Calculated properties

aqueous hydrolysis of the silicon–nitrogen bond by H2O in silicon nitride modeled as the Si(NH2)3-NH2 cluster (extra explicit H2O: 6, medium: pure water, mechanism: associative) was studied in LC-ωPBE-D3(BJ)/SMD//B3LYP-D4 (remark: this method missed its lab check; the change with temperature is unreliable; ωB97M-V's Si-N barriers are far below those from measured etch rates), where its log10 of the per-bond transition state theory rate in s⁻¹ at 80 °C in pure H2O equals 2.1 and its log10 of the per-bond transition state theory rate in s⁻¹ at 160 °C in pure H2O equals 2.5.